Calculated properties

Task: estimate the rev-vdW-DF2 result for SiH3SiHSiH3 adsorbed on Si-terminated PtSi(011) (axes b < a < c) precovered with 6.3 Cl per nm² (1.58 nm² cell).
Answer: shortest Si–Pt bond length between adsorbate and surface 2.47 Å, longest intra-adsorbate Si-H bond length 1.50 Å and maximum Si–Si bond distance in the adsorbate 2.38 Å